HSE06 on r2SCAN geometries run on a-In–Ga–Zn–O with cation ratio In:Ga:Zn = 10:1:1, In atom (with a share of the trapped electrons; neighbours O at 2.05, 2.10, 2.16 and 2.28 Å; nearest metal In at 2.77 Å; 5.5 Å from the defect) at interstitial H (charge -1; as a hydroxyl; nearest metals In at 2.5 Å, In at 2.6 Å, In at 2.8 Å, In at 2.8 Å and Zn at 3.4 Å) (remark: such values missed their lab check, which had only other elements; a learned potential made the glass; it may ionize in a larger cell; metals trap two of the electrons, and in HSE06 such forms are almost never as stable as charge +1) finished: quadrupole coupling C_Q of ¹¹⁵In = -156 MHz, field-gradient asymmetry η = 0.28
HSE06 on r2SCAN geometries run on a-In–Ga–Zn–O with cation ratio In:Ga:Zn = 4:1:1, In atom (bonded to 5 O at 2.08 to 2.17 Å) (the lower in coupling of 2 such), undefected host, quenched structure no. 2 (remark: such values missed their lab check, which had only other elements; a learned potential made the glass; the sign means little, as η is near 1) finished: quadrupole coupling C_Q of ¹¹⁵In = 105 MHz
DFT-r2SCAN run on InGaZnO4 (amorphous), In atom (bonded to 5 O; 3.51 Å from the defect) at interstitial H (charge -1; as H on metal; nearest metals Ga at 1.6 Å, Zn at 1.7 Å, In at 2.9 Å, Zn at 3.0 Å and Zn at 3.5 Å) (remark: such values missed their lab check, which had only other elements; a learned potential made the glass; usually not the lowest form at this charge; includes a lasting rearrangement of the glass) finished: quadrupole coupling C_Q of ¹¹⁵In = 321 MHz, field-gradient asymmetry η = 0.39
HSE06 on r2SCAN geometries run on a-In-Zn-O (cation ratio In:Zn = 1:1), In atom (bonded to 5 O; to 4 O without the defect; 3.92 Å from the defect) at an O vacancy (charge 0; the missing O was bonded to 2 In and 1 Zn; nearest metals In at 1.7 Å, Zn at 2.0 Å, In at 2.2 Å, In at 3.1 Å and Zn at 3.8 Å) (remark: such values missed their lab check, which had only other elements; a learned potential made the glass) finished: quadrupole coupling C_Q of ¹¹⁵In = -241 MHz